We ran PBE+D3 on trigonal Se (space group P3221) and found that its energy relative to the C2/m structure is -102.3 meV/atom.
When TiO (titanium monoxide) (space group Fm-3m) is calculated with LDA (remark: doubtful: it includes the strain energy of another functional's geometry), the energy relative to the C2/m structure is 170.9 meV/atom.
We ran GFN1-xTB (tight binding) on SnSi2 (space group Fm-3m) and found that its energy relative to the C2/m structure is 772.7 meV/atom.
When NbO2 (niobium dioxide) (space group Fm-3m) is calculated with GGA-PBE (remark: doubtful: it includes the strain energy of another functional's geometry), the energy relative to the C2/m structure is 238.0 meV/atom.
We ran SCAN on HfO2 (hafnium oxide) (space group P4_2/nmc) (remark: doubtful: it includes the strain energy of another functional's geometry) and found that its energy relative to the C2/m structure is -29.85 meV/atom.
When rutile-type zirconia is calculated with r²SCAN (remark: doubtful: it includes the strain energy of another functional's geometry), the energy relative to the C2/m structure is -28.21 meV/atom.
When CuIn3 (space group P6_3/mmc) is calculated with MACE-MPA-0 (machine-learned potential), the energy relative to the C2/m structure is 68.28 meV/atom.
When ordered Hf0.5Zr0.5O2 (space group Cmmm) is calculated with WC (remark: doubtful: it includes the strain energy of another functional's geometry), the energy relative to the C2/m structure is 12.80 meV/atom.
When Ta2O5 (tantalum pentoxide) (space group Pmmn) is calculated with LDA, the energy relative to the C2/m structure is -20.77 meV/atom.
We ran SevenNet-l3i5 (machine-learned potential) on cubic SRO (space group Pm-3m) (remark: not the ground state) and found that its energy relative to the C2/m structure is 2.91 meV/atom.
When ε-indium monoselenide is calculated with LDA (remark: doubtful: it includes the strain energy of another functional's geometry), the energy relative to the C2/m structure is -0.07 meV/atom.
When Sb2SeTe2 (space group R3m) is calculated with PBE+D3(BJ), the energy relative to the C2/m structure is -19.68 meV/atom.
We ran LDA on M-YTaO4 (space group C2/c) (remark: doubtful: it includes the strain energy of another functional's geometry) and found that its energy relative to the C2/m structure is -107.0 meV/atom.
We ran GGA-PBE on Mg3ZnO4 (space group Pm-3m) and found that its energy relative to the C2/m structure is 0.55 meV/atom.
We ran GFN1-xTB (tight binding) on fluorite titanium dioxide (space group Fm-3m) and found that its energy relative to the C2/m structure is 374.6 meV/atom.
We ran MACE-MPA-0 (machine-learned potential) on VO2 (vanadium dioxide) (space group I4_1/amd) and found that its energy relative to the C2/m structure is 20.62 meV/atom.
When NiFe (space group R-3m) is calculated with LAK (remark: doubtful: it includes the strain energy of another functional's geometry), the energy relative to the C2/m structure is 69.94 meV/atom.
We ran r²SCAN on geikielite (magnesium titanate) and found that its energy relative to the C2/m structure is -87.19 meV/atom.
We ran PBE+D3(BJ) on Al2O3 (alumina) (space group R-3) (remark: doubtful: it includes the strain energy of another functional's geometry) and found that its energy relative to the C2/m structure is 43.61 meV/atom.
When BiI (bismuth monoiodide) (space group Fm-3m) is calculated with r2SCAN+D3(BJ) (remark: doubtful: it includes the strain energy of another functional's geometry), the energy relative to the C2/m structure is 664.5 meV/atom.
We ran LDA on BaBiO3 (space group Pm-3m) (remark: doubtful: it includes the strain energy of another functional's geometry) and found that its energy relative to the C2/m structure is 35.17 meV/atom.
We ran r2SCAN+D3(BJ) on CaIrO3-type Ga2O3 (space group Cmcm) (remark: doubtful: it includes the strain energy of another functional's geometry) and found that its energy relative to the C2/m structure is 212.4 meV/atom.
When post-perovskite magnesium metagermanate is calculated with SevenNet-l3i5+D3(BJ) (machine-learned potential), the energy relative to the C2/m structure is 9.24 meV/atom.
We ran MS2 on NaIn (space group Pm-3m) (remark: doubtful: it includes the strain energy of another functional's geometry) and found that its energy relative to the C2/m structure is 34.46 meV/atom.